First-principles data

Crystal  Symmetry  Functional  Band center of the strongest IR absorption [cm^-1]  Infrared intensity I$_{IR}$ of the strongest IR-active phonon [km/mol]  sum of IR intensities [km/mol]  Maximum polar LO phonon wavenumber [cm^-1]
triclinic Na$_4$WO$_5$  P$\bar{1}$, No. 2  r2SCAN  562  954  5672  796
MgCd3Te4  P-43m  r2SCAN+rVV10 and r2SCAN  252  541  1222  263
α-BBO (BaB$_2$O$_4$)  -  r2SCAN  1252  2085  5351  1509
ZnIn2O4  Pnma  r2SCAN  363  928  4127  732
orthorhombic TeO$_2$  Ima2, No. 46  r2SCAN  571  846  3501  816
monoclinic Y$_2$MgCoO$_6$  P2$_1$/c, No. 14  r2SCAN+U and HSE06  496  929  7956  716
monoclinic Li$_5$BiO$_5$  C2/m, No. 12  r2SCAN  568  954  6660  751
tetragonal GdBi$_2$O$_4$I  P4/mmm, No. 123  r2SCAN and PBEsol  254  5016  7708  499
schiavinatoite (NbBO$_4$)  -  r2SCAN  819  3316  9206  1143
Mn1 Ni1 O6 Ti2  R3, no. 146  r2SCAN+U and HSE06  297  3216  11681  773
Ca3SeO6  R-3  r2SCAN  458  2507  6805  697
monoclinic Na(CH$_4$ON$_2$)Cl·H$_2$O  C2, No. 5  r2SCAN+rVV10 and r2SCAN  3529  1230  7914  3615
monoclinic CaSb$_2$S$_4$  C2, No. 5  r2SCAN+rVV10 and r2SCAN  209  406  3877  361
tetragonal CdZn$_4$Se$_5$  I$\bar{4}$m2, No. 119  r2SCAN  201  525  1717  241
monoclinic WO3  P21/c  r2SCAN  598  2026  9288  1047
trigonal Bi$_4$SnSe$_7$  P$\bar{3}$m1, No. 164  r2SCAN+rVV10 and r2SCAN  65  4874  6520  179
tetragonal Hf$_3$Pd$_4$Sb$_4$  I$\bar{4}$2m, No. 121  r2SCAN  186  549  1282  205
trigonal NiPtF$_6$  P$\bar{3}$1c, No. 163  r2SCAN+U and HSE06  547  807  1832  644
PbGa2O4  Ama2  r2SCAN  437  651  4508  794
rhombohedral Hf$_3$N$_4$  R$\bar{3}$m, No. 166  r2SCAN  199  6703  13958  785
orthorhombic Mg$_2$GaO$_2$(BO$_3$)  Pbam, No. 55  r2SCAN  1244  1268  6355  1403
monoclinic Zr(C$_2$O$_4$)(OH)$_2$  C2/c, No. 15  r2SCAN  1662  3023  10081  3598
Sr2PtIrO6  C2/m  r2SCAN and HSE06  631  2183  10409  719
cubic CdZn$_3$Se$_4$  P$\bar{4}$3m, No. 215  r2SCAN  194  936  1379  237
perovskite TbCrO$_3$  -  r2SCAN+U and HSE06  404  674  4426  722
CaNb2O(P4O13)(P2O7)  C2/m  r2SCAN  904  5017  36174  1330
hexagonal Mn$_3$CrO$_8$  P6$_3$mc, No. 186  r2SCAN+U and HSE06  477  9138  16221  743
monoclinic MgZn$_3$O$_4$  Cm, No. 8  r2SCAN  405  1020  4015  632
double perovskite La$_2$MgSnO$_6$  -  r2SCAN  358  1266  8072  652
rhombohedral UOF$_4$  R3m, No. 160  r2SCAN  328  604  2006  924
tetragonal Ba$_3$FeSbO$_7$  I4mm, No. 107  r2SCAN+U and HSE06  262  3863  9969  716
monoclinic Ag$_2$SiS$_3$  Cc, No. 9  r2SCAN  576  563  2034  609